Simulation summary

formula & space group & theory & result \\
\hline
Cu4Ge3O8(AsO4) & Pmm2 & r2SCAN & calculated density 4.94 g/cm^3; energy relative to the most stable decomposition products 77 meV atom⁻¹; cohesive energy per atom 4.45 eV per atom \\
Hf4NbC4N & C2/m & r2SCAN & calculated density 11.98 g/cm^3; energy relative to the most stable decomposition products 1 meV atom⁻¹; cohesive energy per atom 7.92 eV per atom; D(E_F) 0.23 per eV per atom \\
Hf4GaSn2N2 & P-6m2 & r2SCAN & calculated density 11.28 g/cm^3; cohesive energy per atom 5.91 eV per atom; D(E_F) 0.362 per eV per atom \\
HfMn2Al5 & I4/mmm & r2SCAN & calculated density 5.79 g/cm^3; energy relative to the most stable decomposition products -7 meV atom⁻¹; cohesive energy per atom 4.24 eV per atom; D(E_F) 0.33 per eV per atom \\
Rb6Fe6SnSi17O48 & P1 & r2SCAN+U & calculated density 3.07 g/cm^3; energy relative to the most stable decomposition products 25 meV atom⁻¹ \\
RhSnF7 & Pnna & r2SCAN & calculated density 4.51 g/cm^3; cohesive energy per atom 3.87 eV per atom \\
BaSr4O5 & C2/m & r2SCAN+rVV10 & calculated density 5.31 g/cm^3; energy relative to the most stable decomposition products 17 meV atom⁻¹; cohesive energy per atom 5.41 eV per atom \\
Cs8Ga27As19 & R3 & r2SCAN+rVV10 & calculated density 5.62 g/cm^3; cohesive energy per atom 3.14 eV per atom \\